Calculated properties

gaseous GeCl3I, name: trichloroiodogermane by ωB97X-D3(BJ) => Hirshfeld charge on the Ge atom 0.36 e, Hirshfeld charge on each Cl atom -0.12 e, Hirshfeld charge on the I atom -0.02 e
reaction Ir(PH3)(g) → Ir(g) + PH3(g) by B2GP-PLYP-D3(BJ)//ωB97X-D3(BJ) (remark: not checked against measurements; includes a large, rough spin-orbit shift) => bond dissociation energy at 0 K 2.32 eV
the first transition state in the aqueous cleavage of the Y-O bond of Y(OH)2(H2O)-OSi(OH)3 (a cluster model of a silicate of Y) by HF, 3 further explicit waters, etchant at 1 mol/L, a path on which the metal first binds the new group; at this point: Y-F forms by ωB97M-V/SMD//B3LYP-D4 => Y-O Wiberg bond order (bond to the leaving group) 0.66, intrinsic atomic orbital charge on the central Y 1.51 e, intrinsic atomic orbital charge on the leaving O -1.00 e, Y-F Wiberg bond order (forming bond) 0.09
gas-phase reaction VCp2 + HF → VCpF + CpH by r²SCAN-D4//PBE0-D3(BJ) (remark: not checked against measurements) => reaction enthalpy at 298 K 69.4 kJ/mol
short-circuited TaC(111)/ZrO2(001)/TaC(111) capacitor with a polar Pca2_1 film and Ta-terminated electrodes, 8 cation planes thick, rock-salt TaC strained to fit the film, abrupt single-domain model, polarization counted from cubic fluorite by r²SCAN+rVV10 (remark: the same calculation in HSE06 missed its lab check) => electron barrier (interface that the polarization points away from) 0.94 eV, electron barrier (interface that the polarization points toward) 1.51 eV, hole barrier (interface that the polarization points away from) 3.49 eV, hole barrier (interface that the polarization points toward) 2.92 eV
Li2Sb [P-62c], r2SCAN structure by HSE06 + Boltzmann transport with a constant mean free path (remark: the same calculation in r2SCAN missed its lab check; this method found a gap on its coarse mesh, which may be false; a component's sign depends on the scattering that is assumed; may not be converged; so anisotropic that a polycrystal's value can lie far from the mean) => ordinary weak-field Hall coefficient at 295 K (negative if electron-like) (field along a) 29.2 ×10⁻¹⁰ m³/C, ordinary weak-field Hall coefficient at 295 K (negative if electron-like) (field along c) -43.2 ×10⁻¹⁰ m³/C, ordinary weak-field Hall coefficient at 295 K (negative if electron-like) (averaged over directions) 5.09 ×10⁻¹⁰ m³/C
near-interface N dangling bond back-bonded to two Si and one Ga for Si3N4 on polar GaN faces, 1.4 Å into the amorphous Si3N4 from interface 1, the Ga face, (0001), of GaN against Si3N4 by HISS (remark: one site in one model; the glass itself may hold the carrier; the same calculation in HSE06 missed its lab check) => transition level above valence band of GaN (0/-1) 0.97 eV
gas-phase InOCl fragmenting into InO and atomic chlorine by B2GP-PLYP-D3(BJ)//ωB97X-D3(BJ) (remark: not checked against measurements) => bond dissociation energy at 0 K 3.29 eV
NH2- and NH-covered beta-phase Si3N4(0001) (6.0 and 6.0 per nm², respectively), surface N atom (bonded to 2 H and Si, and to Ga of the adsorbate; donating an H bond to N; level with the adsorbate-free surface's top heavy atom) beside the adsorbed product of the step N-GaEt2* + NH3 → N-GaEt(NH2)* + C2H6 (earlier: GaEt3 binds at N-H and loses Et as C2H6), coverage 0.67 per nm² by r²SCAN+rVV10 (remark: the product may have lower forms) => shortest bond length N-H 1.02 Å, longest bond length N-H 1.03 Å, bond length N-Si 1.78 Å, bond length N-Ga (to the adsorbate) 2.07 Å, hydrogen-bond length from H to its acceptor (donated to N) 1.98 Å
dissociation of adsorbed CCHCHC into adsorbed CHCHC and adsorbed atomic carbon on the Si-terminated (111) surface of C54 TiSi2 by r²SCAN+rVV10//rev-vdW-DF2 (remark: the same calculation in rev-vdW-DF2 missed its lab check; the surface itself rearranges; a much lower path may exist) => activation barrier from the adsorbed reactant 1.25 eV
gaseous LuOF, name: fluorooxolutetium by ωB97M-V without VV10//ωB97X-D3(BJ) => dipole moment 7.96 D
Si-O scission by HF with HOAc (aqueous, SiO2 modeled as the cluster Si(OSiH3)2F-OSiH3), 3 further explicit waters, etchant at 1 mol/L, its parts already together, associative path by r²SCAN-D4/SMD//B3LYP-D4 (remark: this method missed its lab check; the change with temperature is unreliable) => log10 of the Eyring rate per bond in s⁻¹ (80 °C, 1 mol/L of preassociated etchant) 4.9